| Formula | Symmetry | System | Theory | Remark | Result |
|---|---|---|---|---|---|
| amorphous SiOCN with 11% H (modelled as Si40O40N18C10H14) | - | reaction Si-N + CH3OH → Si-OCH3 + H-N of one molecule with one Si-N bond, at one 1.75 Å bond picked for a low product, with the attacked Si bonded to 2 O and 2 N, and the leaving N to 3 Si at angles of 125° and 126° to the bond, before the molecule comes | r²SCAN+rVV10 | the glass is a bond-switching model | net atomic charge on the attacked Si (Bader) 3.18 e; q_Bader(leaving N) -2.29 e |
| hydroxylated α-Al2O3(0001), with 15.3 bridging OH per nm² | - | band of the symmetric C-H stretch of CH2 bonded to two C (one mode per cell) at the reacting site after the step O-H* + Si(nPr)Cl3 → O-Si(nPr)Cl2* + HCl, 1.4 nm² cell | DFT-PBEsol | such values missed their lab check in r2SCAN+rVV10; the product may have lower forms | harm. freq. 2958 cm-1 |
| monoclinic HfO2 | P21/c, no. 14 | nitrogen–copper complex (N_O–Cu_i), charge +1, spin 1/2, on the O site with 3 Hf at a mean 2.08 Å, about C1 symmetry, nucleus: O with 1 Cu at 1.95 Å and 3 Hf at 2.15 to 2.19 Å, 1.95 Å from the atom with the most spin, mean of 2 alike | r²SCAN on HSE06 geometries | - | eQV_zz/h at the ¹⁷O nucleus -3.20 MHz; integrated spin magnetization in the atom's Voronoi volume 0.109 electrons |
| monoclinic ZrO2 | - | nitrogen-for-oxygen substitution, O site with 4 Zr ligands, mean bond length 2.21 Å, net spin moment 1 μB when the charge is 0 and 0 μB when it is -1, metastable geometry at charge 0 | HISS + one-dimensional multiphonon theory with HSE06 coupling | one charge is never the lowest (negative U); the host also self-traps holes; other routes probably dominate; such values missed their lab check badly, and real capture can be far faster | direct nonradiative multiphonon hole capture cross section at T = 300 K, initial charge state -1 4.6e-17 cm² |
| CuAu-I ordered InGaAs2 | P-4m2 | Be on Ga's site next to Si on In's site, In and Ga in alternate (001) planes (the real alloy is mostly random), charge 0, atom: As with 1 Si at 2.40 Å, 1 Be at 2.41 Å, 1 Ga at 2.53 Å and 1 In at 2.65 Å, 2.4 Å from the defect | DFT-r2SCAN | - | ground-state Bader charge of As -0.93 e; Bader charge difference Δq of As (defective minus pristine crystal) -0.24 e |
| C substituting for O, with H added, near the a-HfO2/a-InGaZnO4 interface | - | 0.9 Å into the a-InGaZnO4 from interface 1 | TASK | one site in one model; one charge is only metastable; the glass itself may hold the carrier; includes a wider rearrangement of the stack; the same calculation in HSE06 missed its lab check | (+1/0) charge transition level above the VBM of amorphous InGaZnO4 2.71 eV |
| amorphous Ga-Zn oxide (Ga:Zn = 5:1) | - | O atom (bonded to 1 Ga and 3 Zn; 2.92 Å from the defect) at an O vacancy holding one H (charge -1; as H on metal; the missing O was bonded to 2 Ga and 2 Zn; nearest metals Zn at 1.6 Å, Ga at 1.8 Å, Ga at 2.1 Å, Zn at 2.2 Å and Ga at 3.2 Å) | HSE06 on r²SCAN geometries | such values missed their lab check; a learned potential made the glass; metals trap two of the electrons | C_Q(¹⁷O) 4.11 MHz |
| Cu diffusion along the coincident-site Rh(111)/Si3N4(0001) heterointerface (β-Si3N4) | - | 25:3 heterointerface supercell, azimuthal angle 30°, misfit strain of 2% and 2% accommodated in Si3N4 | RPBE | the same calculation in r2SCAN missed its lab check; an idealized interface | segregation energy from the energetically most favorable site in bulk rhodium (negative if exothermic) -0.51 eV |
| single Si-for-Ni substitution 1.4 Å under the terminating Al plane of NiAl(100) | - | - | BEEF-vdW on rescaled rev-vdW-DF2 geometries | the same calculation in rev-vdW-DF2 missed its lab check on pure metals; metastable, as the impurity lies over 1 eV lower away from the site | ΔE_seg (this site minus the equivalent site at 4.3 Å depth) -0.32 eV |
| gas-phase SiH2Cl2 activation by Ir(CH2CHCH2)(CO)3 through oxidative addition to yield IrH(CH2CHCH2)(SiHCl2)(CO)3 | - | - | PBE0-D3(BJ) on a saddle from the learned potential OrbMol-v2 | not checked against measurements; DFT didn't confirm this saddle | singlet TS electronic energy with respect to the isolated reactants 29.3 kJ mol⁻¹ |
| the reaction Al(N(CH3)2)2(Cp)* → Al(N(CH3)2)(Cp)* + N(CH3)2* on Al/Ir-terminated IrAl(110) | - | - | harmonic transition-state theory on optB88-vdW//rev-vdW-DF2 | the same calculation in rev-vdW-DF2 missed its lab check on barriers; an adsorbate's ring lies on the surface, and has nearly left its metal | log10 of the forward rate constant in s⁻¹ at 200 °C 1.5; log10 of the forward rate constant in s⁻¹ at 300 °C 3.6; log10 of the forward rate constant in s⁻¹ at 400 °C 5.1; log10(k_rev/s⁻¹) at 300 °C, per site at unit coverages 3.7 |
| pristine Al(100) after an uptake of 12.6 F atoms nm⁻² | - | recoil ejection of F from the surface, PKA: outermost F with 2 F–Al bonds to the surface, direction: outward normal, cell: 1.27 nm², temperature: 0 K | DFT-r2SCAN | - | mean d_F-Al to the surface prior to the kick 1.82 Å; net Bader charge of the kicked fluorine atom prior to recoil -0.85 e; mean partial charge from Bader analysis on the aluminum attached to it before momentum transfer 2.56 e |
| zinc-blende BAs | - | bromine at an interstitial site, in the lowest-energy configuration along its migration path | DFT-HSE06 | a rival form or path lies close; not checked against measurements | relaxation volume at charge -1, Fermi level at the top of the valence band 27.2 Å3; trace of the relaxation volume tensor for q = -1, E_F at the CBM 28.3 Å3 |
| Pca2₁ Hf0.5Zr0.5O2 with 6.25% Sr on cation sites, compensated by vacancies on 3.12% of O sites | - | (001) film, +2% biaxial strain, Hf15Zr15Sr2O62 SQS cell, homogeneous polarization switching via Pbcm with O crossing the cation planes | r²SCAN+rVV10 | - | V_TS per cation 34.09 Å3; computed E_gap (at the transition state) 3.79 eV |
| OH-terminated α-cristobalite SiO2(101), 4.9 single SiOH/nm² | - | reaction O-H* + Cr(acac)3 → O-Cr(acac)2* + Hacac (first ligand exchange), 1.63 nm² simulation cell | RPBE//r²SCAN+rVV10 | not checked against measurements | energy of desorption of the gaseous product -0.01 eV |
| trigonal V2N | P-31m, no. 162 | platinum-for-nitrogen substitution, lowest of the nonequivalent sites, elemental-reference or zero-vacancy-energy bounds for the rich limits, equilibrium with other compounds disregarded | DFT-r2SCAN | not checked against measurements | heat of solution of bulk platinum at the V-rich limit 3.13 eV; heat of solution of bulk platinum at the N-rich limit 6.42 eV |
| Al_Zr point defect close to the interface of amorphous ZrO2 on amorphous Al2O3 | - | interface 1, depth 0.7 Å into a-ZrO2, 7 oxygen neighbors | DFT-r2SCAN | one site in one model; shallow levels aren't counted; includes a wider rearrangement of the stack | q(E_F = E_VBM), a-ZrO2 1 e; stable charge state with the Fermi level at the conduction band minimum of a-ZrO2 -1 e |
| 4H-SiC | P63mc, no. 186 | rhodium at an interstitial site, 4H polytype, charge -1, atom: Si with 4 C at 1.86 to 2.00 Å and 1 Rh at 2.29 Å, 2.3 Å from the defect | r²SCAN ΔSCF | such values missed their lab check; the frozen core may make Si's shifts 10 to 20% too large | Si 2p core-level shift relative to the same site in the perfect crystal -0.48 eV; Si 2p core-level shift with respect to the site-averaged pristine bulk value -0.47 eV; initial-state Si 2p binding-energy shift with respect to the corresponding site in the pristine crystal -0.33 eV; screening contribution to the Si 2p binding-energy shift with respect to the corresponding site in the pristine crystal -0.15 eV |
| inward diffusion of F at the Al-terminated θ-CuAl2(001) surface | - | the most weakly bound atom of an adsorbed layer of 5.5 F atoms/nm² (4 per cell), with the others left on the surface, from its most stable site on the surface to that up to 2.15 Å deep | rev-vdW-DF2 | not checked against measurements; the saddle leads to a state with another adatom moved | E_a (overall, without ZPE) 1.85 eV; ΔE_ZPE (transition state minus initial state) -0.02 eV |
| the aqueous reaction HF + Si(OH)3(OGeF3) → Si(OH)4 + GeF4 | - | undissociated molecules at 1 mol/L in pure water, no explicit solvent | ωB97M-V/SMD//B3LYP-D4 | checked against only a few measurements; the continuum hydrates HF too weakly | G(products) − G(reactants) at 25 °C -5.7 kJ mol⁻¹; electronic energy of reaction 3.2 kJ mol⁻¹ |
| insertion channel of the gas-phase GeH2 + HfI4 reaction leading to Hf(GeH2I)I3 | - | - | ωB97X-D3(BJ) | the bond is only partly broken in the product | Hf Hirshfeld charge (product) 0.32 e; Ge Hirshfeld charge (product) 0.15 e |
| a shorted capacitor of polar (Pca21) Hf0.5Zr0.5O2 (111) between Ir(111) electrodes | - | 6 cation planes thick, ordered alloy, fcc Ir strained to fit the film, abrupt single-domain model, polarization counted from cubic fluorite, with 1 O added for each outermost cation at its top interface, polarized toward the top interface | TASK on r²SCAN+rVV10 geometries | the same calculation in HSE06 missed its lab check | n-type SBH (polarization away from the interface) 2.66 eV; conduction-band offset from the electrode Fermi level (P toward the interface) 3.73 eV; depth of the valence-band maximum below the electrode Fermi level (P away from the interface) 2.66 eV; φ_Bp at the interface where P points from the film into the electrode 1.59 eV |
| the reaction Mo(PF3)6* → Mo(PF3)5* + PF3* on Mo(110) precovered with 6.8 O per nm² | - | 1.75 nm² cell | harmonic transition-state theory on optB88-vdW//rev-vdW-DF2 | the same calculation in rev-vdW-DF2 missed its lab check on clean surfaces' barriers; a bond is so stretched that an adsorbate may be little more than its pieces | log10(k_rev/s⁻¹) at 300 °C, per site at unit coverages -2.2 |
| an interstitial O2 molecule in amorphous In-Ga oxide (In:Ga = 2:1) | - | mean over sites beside voids, Fermi level at the conduction band minimum, against O2 gas | HISS | a learned potential made the glass; not checked against measurements, and a related check on crystals missed; without dispersion | formation energy at charge -1 0.02 eV |
| carbon-depositing step CH2C* → CH2* + C* on aluminum-terminated Ni2Al3(10-11) | - | - | rev-vdW-DF2 | not checked against measurements | reaction energy for separately adsorbed reactants and products -0.35 eV |
| rutile SnO2(110) hydroxylated to 4.7 terminal OH and 4.7 bridging OH per nm² | - | C atom (in C4H12N2Sn; bonded to 3 H and N; one of 4 alike) of the adsorbed product of the step O-H* + O-Sn(NMe2)3* → (O)2Sn(NMe2)2* + HNMe2 (earlier: Sn(NMe2)4 binds at O-H and loses NMe2 as HNMe2), coverage 0.78 × 10¹⁴ cm⁻² | HSE06 ΔSCF on r²SCAN+rVV10 geometries | not checked against measurements; the product may have lower forms | C 1s core-level shift relative to C bonded to 3 H and N in gas-phase Sn(NMe2)4 0.31 eV |
| cubic SrTiO3 (Pm-3m) containing 6.2×10²⁰ cm⁻³ substitutional F on O sites (1.23% site fraction) | - | periodically repeated neutral dopants, lattice constants fixed at the undoped r2SCAN values, no SOC | LAK on r²SCAN geometries | the same calculation in HSE06 missed its lab check; forms that distort the whole host were lower | optical effective mass for the same electron doping modeled by a rigid Fermi-level shift in the undoped host 0.748 m₀; unscreened free-carrier plasma energy from rigid filling of the undoped host's conduction bands to the same electron concentration 1.07 eV |
| Zn-W co-doped wurtzite AlN with 12.5% Zn and 4.17% W on the cation sites | - | zero external stress, single Al40Zn6W2N48 SQS cell, concerted ferroelectric switching via layered hexagonal geometry | DFT-r2SCAN | the same calculation in r2SCAN+rVV10 missed its lab check; real films switch at far lower fields | intrinsic E_c from the steepest slope of the path (forward) 25.5 MV/cm; backward-switching intrinsic E_c, from the steepest gradient of the energy–polarization path 25.5 MV/cm |
| α-AlF3(01-12) at its sixfold site | - | ligand transfer F* + SiCl(CH3)3 → Cl* + SiF(CH3)3, which hands Cl to a top Al atom (originally bonded to 6 F), 1.92 nm² cell | r²SCAN+rVV10 | - | Cl-Al separation at the saddle point (bond formed in the reaction) 2.24 Å; Si-F separation at the saddle point (bond formed in the reaction) 2.22 Å; Si-Cl separation at the saddle point (bond broken in the reaction) 2.61 Å; F-Al separation at the saddle point (bond broken in the reaction) 2.91 Å; lower bound for the TS imaginary mode (magnitude) 140 cm-1 |
| bixbyite In2O3 | - | magnesium–vacancy complex (Mg_In–V_In), 6-fold O-coordinated In site (mean distance 2.18 Å) and 6-fold O-coordinated In site (mean distance 2.19 Å), total magnetic moment 0 μB for q = -2 and 1 μB for q = -3, metastable configuration for q = -2 | DFT-HSE06 | one charge is never the lowest (negative U); a lower electronic state was found; the pair isn't bound at some charges; from an extrapolated curve; such values missed their lab check | lattice relaxation energy in charge state -3, starting from the relaxed structure of charge state -2 4.14 eV |
| a-InGaO (In:Ga = 1:1) | - | O atom (neighbours Ga at 1.86 Å (which has 4 O), Ga at 1.96 Å (4 O), In at 2.06 Å (6 O); 3.01 Å from the defect) at an O vacancy with one H 2.1 Å away (charge -1; as H on metal; the missing O was bonded to 2 In and 1 Ga; the metals nearest to the vacant site are Ga at 1.6 Å, In at 2.0 Å, In at 2.2 Å, In at 3.7 Å and Ga at 3.7 Å) | HSE06 ΔSCF on r²SCAN geometries | not checked against measurements; a learned potential made the glass; it may ionize in a larger cell; metals trap two of the electrons, and in HSE06 such forms are almost never as stable as charge +1; without the cell's charged background, about 0.2 eV higher per unit of positive charge | O 1s core-level binding energy shift relative to the O average in the defect-free film -0.53 eV |
| bare CoSi2(111), ending in a Si-Co-Si trilayer | - | ordered monolayer of the amine C10H6F17N (R-NH2 → RNH2*, R = 1H,1H,2H,2H-perfluorodecyl), 2.73 molecules/nm², 1 per cell | BEEF-vdW on rev-vdW-DF2 geometries | this kind of calculation missed its lab check; such changes were mostly too negative | ΔΦ -1.49 eV |